Simulation summary

[MACE-MPA-0 (machine-learned potential)] CoHfNiSi2 (010) [C2/m], slab thickness = 3.7 Å: surface formation energy = 2.19 J/m²
[PET-OMat-S (machine-learned potential)] metallic silver (111) [Fm-3m], slab thickness = 21.5 Å: surface formation energy = 0.69 J/m² [lab value: Ag (Fm-3m): mean surface energy = 1.14 J/m² (crystal-vapour)]
[DFT (LDA)] alpha-V2O5 [Pmmn], (010) surface, 17.5 Å film (remark: doubtful: it includes the strain energy of another functional's geometry): surface formation energy = 0.92 J/m²
[PET-OMAD-S (machine-learned potential)] Hf5ZrN6 [C2/m], (100) surface, 4.8 Å film: surface formation energy = 2.97 J/m²
[DFT-PBEsol] In2MgSb (010) [Cm], slab thickness = 10.3 Å: surface formation energy = 0.48 J/m²
[SevenNet-l3i5 (machine-learned potential)] GaAlAsSb [P3m1], (11-20) surface, 4.2 Å film: surface formation energy = 0.39 J/m²
[DFT-PBE] orthorhombic Ag3Sn (100), slab thickness = 4.8 Å (remark: doubtful: it includes the strain energy of another functional's geometry): surface formation energy = 0.51 J/m²
[DFT (LDA)] zirconium(IV) oxide (100) [Pca21], slab thickness = 10.5 Å (remark: doubtful: it includes the strain energy of another functional's geometry): surface formation energy = 1.68 J/m² [lab value: ZrO2 (monoclinic, P21/c): mean surface energy = 2.9 J/m² (surface enthalpy, hydrated surface, averaged over facets, calorimetry on nanoparticles)]
[revPBE] β-LiPb (110), slab thickness = 9.9 Å (remark: doubtful: it includes the strain energy of another functional's geometry): surface formation energy = 0.36 J/m²
[MACE-MPA-0 (machine-learned potential)] rock-salt TaC [Fm-3m], (110) surface, 4.8 Å film: surface formation energy = 2.85 J/m² [lab value: TaC (phase not stated): mean surface energy = 1.29 J/m² (1373 K)]
[RPBE] tetragonal tin monophosphide (100), slab thickness = 5.7 Å: surface formation energy = 0.47 J/m²
[DFT-PBEsol] Al2CHf4N (11-20) [P-3m1], slab thickness = 8.0 Å: surface formation energy = 2.40 J/m²
[PET-OMat-S (machine-learned potential)] HfTe8W (110) [P422], slab thickness = 14.0 Å: surface formation energy = 0.09 J/m²
[PW91] sphalerite zinc telluride (110), slab thickness = 6.4 Å (remark: doubtful: it includes the strain energy of another functional's geometry): surface formation energy = 0.27 J/m² [lab value: surface energy = 0.56 J/m² ((110) face, fracture energy, fracture experiments)]
[MACE-MPA-0 (machine-learned potential)] NiRuTa4 (100) [I422], slab thickness = 12.5 Å: surface formation energy = 2.45 J/m²
[DFT-PBE] CdCuS2 (11-20) [P3m1], slab thickness = 5.7 Å (remark: doubtful: it includes the strain energy of another functional's geometry): surface formation energy = 0.34 J/m²
[DFT-PBE] beta-FeB [Pnma], (001) surface, 4.0 Å film: surface formation energy = 2.69 J/m²
[r²SCAN+D4] AsGa2InSb2 (11-20) [P3m1], slab thickness = 8.8 Å (remark: doubtful: it includes the strain energy of another functional's geometry): surface formation energy = 0.52 J/m²
[DFT-r2SCAN] GaAl2PAs2 [P3m1], (11-20) surface, 5.9 Å film (remark: doubtful: it includes the strain energy of another functional's geometry): surface formation energy = 0.91 J/m²
[MEAM (force field)] Al6Co (110) [Immm], slab thickness = 11.3 Å: surface formation energy = 0.81 J/m²
[DFT-PBEsol] β-trisilicon tetranitride (0001), slab thickness = 5.9 Å (remark: doubtful: it includes the strain energy of another functional's geometry): surface formation energy = 2.78 J/m² [lab value: Si3N4 (phase not stated): mean surface energy = 1.8 J/m² (clean powder surface)]
[TPSS] Ag2BrI (11-20) [R3m], slab thickness = 8.9 Å (remark: doubtful: it includes the strain energy of another functional's geometry): surface formation energy = 0.00 J/m²
[SevenNet-0 (machine-learned potential)] AuCoMn2 (110) [P4/mmm], slab thickness = 6.3 Å (remark: not the ground state): surface formation energy = 1.11 J/m²
[PET-OMAD-S (machine-learned potential)] AuSe2Tl (100) [I-4m2], slab thickness = 3.7 Å (remark: doubtful: the cells may differ in a second way, such as a distortion that only some of them made, so their differences needn't come from the stated change): surface formation energy = 0.25 J/m²